DFT results

Q: What does a mean-field microkinetic model on rev-vdW-DF2 (worse than guessing on published processes) give for thermal ALD of IrAl on Al/Ir-terminated IrAl(110) from Ir(Me-amd)(CO)2, then AlH(CH3)2 (doses: 10 Pa for 2 s then 100 Pa for 10 s, with 5 s purges, Me-amd: N,N'-dimethylacetamidinate) (remark: this model missed its lab check; growth from the precursor alone may be false; the precursor already loosens a ligand as it lands; the model has no sink for the precursor's carbon, so any that stays limits growth; no growth of IrAl, with solid C favoured; that may be false, as this functional puts deposition too far uphill; not yet steady)?
A: The net Al atom uptake per ALD cycle at 100 °C is 0.00 atoms/nm² and the net Ir atom uptake per ALD cycle at 100 °C is 0.087 atoms/nm².

Q: What does r2SCAN ΔSCF on r2SCAN+rVV10 geometries give for a C atom (bonded to H, O and 2 C) of intact adsorbed iPrOH on bare monoclinic ZrO2(-111) (coverage 0.75 per nm²) (remark: not checked against measurements)?
A: The core-level C 1s binding-energy shift (relative to C bonded to H, O and 2 C in gaseous iPrOH) is -0.46 eV, the initial-state part of the C 1s shift (relative to C bonded to H, O and 2 C in gaseous iPrOH) is 0.89 eV and the final-state (screening) part of the C 1s shift (relative to C bonded to H, O and 2 C in gaseous iPrOH) is -1.35 eV.

Q: What does r2SCAN on r2SCAN+rVV10 geometries give for one Ar atom in Si4O5N2 glass (bottleneck of one cell, ring = 7 Si + 3 N + 4 O, d(bottleneck center–nearest atom) = 2.16 Å in the unperturbed host, guest–host d_min = 2.50 Å for Ar···O) (remark: not checked against measurements; a learned potential made the glass)?
A: The gas permeation barrier, taken as the maximum insertion energy along the easiest path through the glass with respect to the free gas is 2.79 eV and the percolation barrier for diffusion through the glass, measured from the deepest site is 2.58 eV.

Q: What does harmonic transition-state theory on rev-vdW-DF2 give for the formation of CN* and H* from adsorbed HCN on (010)-oriented ScSi with Sc/Si surface termination (Miller indices for c < a < b) (remark: this method missed its lab check on barriers; the program warned about an electronic state)?
A: The log10 of the forward rate coefficient in s⁻¹ at 200 °C is 8.7, the log10 of the forward rate coefficient in s⁻¹ at 300 °C is 9.5, the log10 of the forward rate coefficient in s⁻¹ at 400 °C is 10.1, the log10 of the backward rate constant in site⁻¹ s⁻¹ at 300 °C and unit coverages is 2.9 and the log10 of the reaction probability per incident gas molecule at 300 °C is 0.0.

Task: estimate the HSE06 result for Y5Ge4 (space group Cmce) (r2SCAN-optimized geometry with lattice parameters b < c < a).
Answer: average Fermi velocity 4.13 ×10⁵ m/s

Task: estimate the r2SCAN on HSE06 geometries result for the P-O pair (P_Si–O_i) in beta-Si3N4 (charge 0, spin 1/2, about Cs symmetry, nucleus: Si with 4 N at 1.73 to 1.75 Å, 3.34 Å from the atom with the most spin, mean of 2 alike) (remark: the isotropic part lacks core polarization).
Answer: Si-29 contact hyperfine constant 2.76 MHz and ²⁹Si anisotropic hyperfine parameter b (with A∥ = a + 2b) -0.53 MHz

Q: What does ωB97M-V//ωB97X-D3(BJ) give for the gas-phase dissociation C3F8 → i-C3F7 + F (parent molecule: octafluoropropane) (remark: not checked against measurements)?
A: The bond dissociation energy D_0 is 5.00 eV.

Task: estimate the ωB97M-V//ωB97X-D3(BJ) result for the gas-phase ion-pair formation e⁻ + SnMe(SiH3) → Sn(SiH3)⁺ + CH3⁻ + e⁻ (remark: not checked against measurements).
Answer: 0 K thermochemical threshold energy 9.34 eV

Task: estimate the ωB97X-D3(BJ) result for gaseous Hf(MeCp)2Me(OMe) (name: methoxo(methyl)bis(methylcyclopentadienyl)hafnium).
Answer: MeCp-Hf-MeCp angle 129 degrees, smallest MeCp-Hf-O angle 107 degrees and largest MeCp-Hf-O angle 109 degrees

Q: What does ωB97M-V//PBE0-D3(BJ) give for the gas-phase reaction HfCl3(OSiH3) → HfCl2(OSiH3) + Cl (remark: not checked against measurements)?
A: The BDE at 298 K is 510.4 kJ/mol, the G(products) − G(reactants) at 298 K and 1 bar is 464 kJ/mol, the G(products) − G(reactants) at 500 K and 1 bar is 431 kJ/mol and the G(products) − G(reactants) at 700 K and 1 bar is 399 kJ/mol.

Task: estimate the r2SCAN with semicore states result for an In atom (bonded to 6 O at 2.07 to 2.34 Å) (the higher in coupling of 2 such) in amorphous In2O3 (defect-free, quenched sample 1) (remark: such values missed their lab check, which had only other elements; a learned potential made the glass).
Answer: ¹¹⁵In quadrupolar coupling constant C_Q 266 MHz

Task: estimate the HISS result for vacant O site near the boundary between non-crystalline ZrO2 and non-crystalline SiO2 (depth 5.6 Å from interface 1 into amorphous ZrO2, site bonded to 3 Zr, E_F at VBM(a-ZrO2), relative to gas-phase O2 molecules) (remark: one site in one model; not checked against measurements).
Answer: E_f (q = +1) 1.42 eV and E_f (q = 0) 6.50 eV

Q: What does PBEsol (partly with r2SCAN force constants) + T-matrix and Boltzmann transport give for a Be dopant on a C site in 4H-SiC (space group P6_3mc) (1×10²⁰ cm⁻³ defects of charge -2 on quasi-cubic C sites of the 4H lattice, at 300 K within the RTA, ignoring scattering by free carriers) (remark: the same calculation in r2SCAN missed its lab check on dopants that give free carriers; the defect's scattering is probably a little low; the change in the bonds probably reaches beyond the atoms calculated)?
A: The phonon frequency at 50% cumulative lattice thermal conductivity is 3.7 THz and the MFP at the 50% point of the phonon thermal conductivity accumulation function is 980 nm.

Task: estimate the ωB97M-V//ωB97X-D3(BJ) result for the gas-phase dissociation Ru(CO)3(NMe3)⁺ → Ru(CO)3 + NMe3⁺ (remark: not checked against measurements).
Answer: dissociation energy at 0 K 2.92 eV

Q: What does scalar-relativistic ωB97M-V give for a neutral He atom interacting with a neutral Zr atom in vacuum (unrestricted formalism, lowest electronic state obtained) (remark: unlike r2SCAN's)?
A: The excess of α over β electrons at an interatomic distance of 1.2 Å is 2, the excess of α over β electrons at an interatomic distance of 1.3 Å is 2, the excess of α over β electrons at an interatomic distance of 1.4 Å is 2, the excess of α over β electrons at an interatomic distance of 1.5 Å is 2, the excess of α over β electrons at an interatomic distance of 1.6 Å is 2 and the excess of α over β electrons at an interatomic distance of 1.8 Å is 2.

Q: What does r2SCAN+rVV10 give for Se-substitutional C in freestanding ML 1T-SnSe2 (remark: depends on the cell's size; the same atoms are lower as another defect; not checked against measurements)?
A: The formation energy when neutral (from graphite and solid Se) is 4.58 eV.